- MgHf3Fe8 (space group R3m): DFT (PBEsol) density 10.46 g/cm³, energy above competing phases 6 meV/atom, states at Fermi level 0.72 per eV per atom